AgBiI4 (silver bismuth tetraiodide) (No. 10); r2SCAN+rVV10; heat of formation -0.42 eV/atom